First-principles data

reaction Ru(Me-amd)2(CO)2* → Ru(Me-amd)2(CO)* + CO* on Ru(0001) precovered with 5.0 CH3 per nm², 1.59 nm² cell, Me-amd: N,N'-dimethylacetamidinate | rev-vdW-DF2 (remark: this method missed its lab check on clean surfaces' barriers) | activation barrier from the adsorbed reactant 0.62 eV
CH2CHCH2 loss from Rh(CH2CHCH2)(CO)2* to give Rh(CO)2* and CH2CHCH2* on Rh(211) with a pre-existing adlayer of 1.9 CH2CHCH2 per nm², supercell area of 1.07 nm² | RPBE//rev-vdW-DF2 (remark: the layer rearranges into a higher form than its reference, and a lower one may exist) | activation barrier from the adsorbed reactant 0.09 eV | energy of the transition state relative to the gas-phase reactant -0.85 eV